DFT results

DFT (r2SCAN) predicts that mercury zinc telluride (HgZn3Te4) [No. 160] has a V/N of 30.2 Å3/atom.